Within optB88-vdW, the (11-20) facet of intermetallic CoAg [P-6m2, No. 187] (t_film = 7.9 Å) (remark: doubtful: it includes the strain energy of another functional's geometry) is found to have a surface energy σ of 1.26 J/m^2.

Within r2SCAN+rVV10, the (11-20) surface of GaAl2Sb3 [P3m1] (6.5 Å film) (remark: doubtful: it includes the strain energy of another functional's geometry) is found to have a surface energy σ of 0.76 J/m^2.

The (010) facet of titanium ruthenium oxide (TiRuO4) [Cmmm, No. 65] (t_film = 10.0 Å) was studied in PBE, where its surface energy σ equals 0.57 J/m^2.

The (100) facet of BaO6SnSrTi [I-4, No. 82] (t_film = 5.7 Å) was studied in rigid-ion Morse (force field) (remark: doubtful), where its surface energy σ equals 1.47 J/m^2.

The (0001) surface of GaAlO3 [R-3] (8.8 Å film) was studied in PBEsol, where its surface energy σ equals 1.12 J/m^2.

The (010) facet of mercury zinc telluride (Hg2ZnTe3) [Imm2, No. 44] (t_film = 20.0 Å) was studied in Stillinger-Weber (force field), where its surface energy σ equals 0.44 J/m^2.

The (001) facet of CHf2N2Ti [I4/mmm, No. 139] (t_film = 13.7 Å) was studied in r2SCAN+SOC, where its surface energy σ equals 1.16 J/m^2.

Within PET-MAD-S 1.6 (machine-learned potential), the (100) surface of CsPbBr3 [I4/mcm] (15.9 Å film) is found to have a surface energy σ of 0.13 J/m^2.

Within PET-OMat-S (machine-learned potential), the (100) facet of MgS2SeZn2 [I-4m2, No. 119] (t_film = 4.0 Å) is found to have a surface energy σ of 0.33 J/m^2.

In experiments on the (110) surface of ZnTe (F-43m), the surface energy is 0.56 J/m² ((110) face, fracture energy, fracture experiments). The (110) surface of ZnTe [F-43m] (8.7 Å film) was studied in PET-MAD-S 1.6 (machine-learned potential), where its surface energy σ equals 0.35 J/m^2.

The (110) facet of intermetallic LiCaMg2 [P4/mmm, No. 123] (t_film = 5.1 Å) was studied in PBE, where its surface energy σ equals 0.52 J/m^2.

The (110) facet of hafnium nickel silicide (Hf2Ni3Si4) [Cmce, No. 64] (t_film = 7.2 Å) was studied in r²SCAN, where its surface energy σ equals 2.04 J/m^2.

Within r²SCAN, the (10-10) facet of intermetallic LiAg3 [P6_3/mmc, No. 194] (t_film = 9.8 Å) is found to have a surface energy σ of 0.90 J/m^2.

The (10-10) facet of molybdenum phosphide (MoP) [P6_3/mmc, No. 194] (t_film = 5.5 Å) was studied in PBEsol (remark: doubtful: it includes the strain energy of another functional's geometry), where its surface energy σ equals 1.91 J/m^2.

Within vdW-DF-cx, the (100) facet of palladium sulfide (Pd4S) [P-42_1c, No. 114] (t_film = 7.8 Å) (remark: doubtful: it includes the strain energy of another functional's geometry) is found to have a surface energy σ of 1.81 J/m^2.

Within LDA, the (110) surface of In2Si2O7 [C2/m] (10.3 Å film) is found to have a surface energy σ of 1.09 J/m^2.

Experiment gives Ti (P63/mmc) a mean surface energy of 1.7 J/m². The (10-10) facet of alpha-Ti (t_film = 10.2 Å) was studied in EAM (force field), where its surface energy σ equals 1.36 J/m^2.

The (010) facet of sodium cadmium antimonide (NaCdSb) [Pnma, No. 62] (t_film = 7.1 Å) was studied in MACE-MPA-0 (machine-learned potential), where its surface energy σ equals 0.39 J/m^2.

Within MACE-MPA-0 (machine-learned potential), the (11-20) facet of γ-CMo (t_film = 4.4 Å) is found to have a surface energy σ of 3.13 J/m^2.

The (001) facet of intermetallic MgAg2 [Cmcm, No. 63] (t_film = 7.1 Å) was studied in r²SCAN (remark: doubtful: it includes the strain energy of another functional's geometry), where its surface energy σ equals 0.87 J/m^2.

The (100) facet of barium zirconium oxide (BaZrO3) [I4/mcm, No. 140] (t_film = 6.0 Å) was studied in PBE, where its surface energy σ equals 0.86 J/m^2.

Within PBE, the (11-20) facet of scandium indium nitride (ScInN2) [P3m1, No. 156] (t_film = 3.6 Å) is found to have a surface energy σ of 1.25 J/m^2.

In experiments on Co (Fm-3m), the mean surface energy is 2.282 J/m² (high temperature, near melting point). The (111) facet of fcc Co (t_film = 4.1 Å) was studied in EAM (force field), where its surface energy σ equals 3.06 J/m^2.

When Ta (bcc, Im-3m) is measured, the mean surface energy is 2.9 J/m² (value for 0 K). The (110) facet of bcc Ta (t_film = 20.9 Å) was studied in r²SCAN (remark: doubtful: it includes the strain energy of another functional's geometry), where its surface energy σ equals 2.54 J/m^2.